## bare CoSi2(111), ending in a Si-Co-Si trilayer, surface Co atom (bonded to H and 7 Si, and to C of the adsorbate; 0.4 Å below the adsorbate-free surface's top heavy atom) beside reacted InMe3 (split into CH3In (on Co and Si), CH3 (on Co and Si) and CH3 (on Si)), coverage 0.91 per nm²
r²SCAN+rVV10 results
remark: other products may be lower
bond distance R(Co–H): 1.82 Å
shortest Co–Si bond length: 2.22 Å
distance from Co to its farthest bonded Si neighbor: 2.43 Å
interatomic distance of the Co-C bond (substrate to adsorbate): 2.30 Å